Simulation summary

| formula | symmetry | method | result |
|---|---|---|---|
| Cs$_2$PSe$_5$ | P$\bar{1}$, no. 2 | r2SCAN+rVV10 | calculated smallest direct band-gap energy E$_g$,dir 1.85 eV |
| C$_{22}$H$_{24}$Cl$_2$N$_2$O$_4$ | P$\bar{1}$, no. 2 | r2SCAN+rVV10 | Cl quadrupolar coupling constant C$_Q$ (absolute value) 67.9 MHz; highest nuclear quadrupole resonance frequency of chlorine 34.1 MHz |
| fcc Nd | - | r²SCAN | average net Bader charge per Nd atom 0.03 e |
| C13H11ClO3S | P-1 | HSE06 | calculated electronic band gap 4.48 eV |
| barium palladium gold germanide (Ba$_2$Pd$_3$AuGe$_4$) | P$\bar{4}$m2, no. 115 | r²SCAN | ratio of absorption cross-section to particle volume for a small sphere suspended in water at wavelengths of 400 to 700 nm 32 μm²/μm³; ratio of absorption cross-section to particle volume for a small sphere suspended in water at wavelengths of 700 to 1350 nm 5.3 μm²/μm³ |
| CsHBrCl | Ima2, no. 46 | r2SCAN+rVV10 | VB1–VB2 splitting 0.09 eV |
| Rb$_2$SnTe$_2$Se | P$\bar{1}$, no. 2 | r2SCAN+rVV10 shifted to the HSE06 gap | calculated blueshift of the absorption onset from the bandgap 0.17 eV; absorption threshold for vertical transitions at α = 10 μm⁻¹ 2.68 eV; absorption coefficient at 589 nm from direct transitions 0.00 per μm; limiting efficiency of a 0.5-micrometre-thick solar cell based on the direct absorption spectrum 12.8 % |
| In-Sn-Bi compound In$_{12}$Sn$_3$Bi | P4/mmm, no. 123 | r²SCAN | average net Bader charge per In atom 0.07 e; average net Bader charge per Sn atom -0.18 e; average net Bader charge per Bi atom -0.28 e |
| Ga$_2$AlAsSe$_3$ | Cm, no. 8 | r2SCAN+rVV10 | C$_{46}$ 5.4 GPa |
| Y-Cu-Zn-Al compound YCuZnAl | F$\bar{4}$3m, no. 216 | r²SCAN | average net Bader charge per Y atom 1.50 e; average net Bader charge per Cu atom -1.00 e; average net Bader charge per Zn atom -0.87 e; average net Bader charge per Al atom 0.37 e |
| strontium rhodium indium nitride (Sr$_2$RhInN) | P4/mmm, no. 123 | r²SCAN | shortest Rh–N bond length 1.90 Å; shortest Sr–N bond length 2.77 Å; shortest Sr–In bond length 3.36 Å |
| Ca-Pd-Zn compound CaPdZn$_2$ | Cmcm, no. 63 | r²SCAN | principal EFG component V$_{zz}$ at the Ca site 2.17 ×10²¹ V/m²; Ca quadrupolar asymmetry parameter η$_Q$ 0.59; Ca quadrupolar coupling constant C$_Q$ (absolute value) 2.14 MHz; highest nuclear quadrupole resonance frequency of calcium 0.442 MHz; principal EFG component V$_{zz}$ at the Pd site 5.85 ×10²¹ V/m²; Pd quadrupolar asymmetry parameter η$_Q$ 0.01 |